Computed values

crystal & symmetry & functional & result \\
\hline
TaCoAu & I4mm & r2SCAN & worst-axis resistivity scaling figure of merit ρ$_0$ × λ 89.5 ×10⁻¹⁶ Ω m² \\
LaCuZn2 & Cmcm & r2SCAN & worst-axis resistivity scaling figure of merit ρ$_0$ × λ 22.3 ×10⁻¹⁶ Ω m² \\
Y$_5$BiP$_4$ & R-3m & r2SCAN & worst-axis resistivity scaling figure of merit ρ$_0$ × λ 607 ×10⁻¹⁶ Ω m² \\
CaAg$_2$Ga$_5$ & Immm & r2SCAN & worst-axis resistivity scaling figure of merit ρ$_0$ × λ 20.0 ×10⁻¹⁶ Ω m² \\
V$_5$Fe$_5$Si$_6$ & Amm2 & r2SCAN & worst-axis resistivity scaling figure of merit ρ$_0$ × λ 33.8 ×10⁻¹⁶ Ω m²; transport spin polarization P$_t$ -11 % \\
Zr3NbAl2C2 & P3m1 & r2SCAN & worst-axis resistivity scaling figure of merit ρ$_0$ × λ 28.5 ×10⁻¹⁶ Ω m² \\
Ca$_3$LaTl$_4$ & R-3m & r2SCAN & worst-axis resistivity scaling figure of merit ρ$_0$ × λ 15.0 ×10⁻¹⁶ Ω m² \\
Cu$_2$SeCl$_2$ & C2/c & r2SCAN & worst-axis resistivity scaling figure of merit ρ$_0$ × λ 64.1 ×10⁻¹⁶ Ω m² \\
ZrAu4 & Pnma & r2SCAN & worst-axis resistivity scaling figure of merit ρ$_0$ × λ 26.3 ×10⁻¹⁶ Ω m² \\
YbZnGaAl$_2$ & I4mm & r2SCAN & worst-axis resistivity scaling figure of merit ρ$_0$ × λ 42.9 ×10⁻¹⁶ Ω m² \\
CaZn$_2$Ga$_3$ & Immm & r2SCAN & worst-axis resistivity scaling figure of merit ρ$_0$ × λ 24.9 ×10⁻¹⁶ Ω m² \\
Gd$_2$VZnAs$_2$O$_2$ & P-4m2 & r2SCAN & worst-axis resistivity scaling figure of merit ρ$_0$ × λ 312 ×10⁻¹⁶ Ω m²; transport spin polarization P$_t$ 96 % \\
Li$_3$MnCr$_2$Se$_6$ & C2/m & r2SCAN & worst-axis resistivity scaling figure of merit ρ$_0$ × λ 87.6 ×10⁻¹⁶ Ω m²; transport spin polarization P$_t$ 100 % \\
Ca2Pd3GaSi4 & P-4m2 & r2SCAN & worst-axis resistivity scaling figure of merit ρ$_0$ × λ 21.7 ×10⁻¹⁶ Ω m² \\
HfZr$_3$Ge$_2$C$_2$ & P3m1 & r2SCAN & worst-axis resistivity scaling figure of merit ρ$_0$ × λ 24.9 ×10⁻¹⁶ Ω m² \\
FeNi$_5$Pd$_{12}$ & Cmmm & r2SCAN & worst-axis resistivity scaling figure of merit ρ$_0$ × λ 11.6 ×10⁻¹⁶ Ω m²; transport spin polarization P$_t$ 44 % \\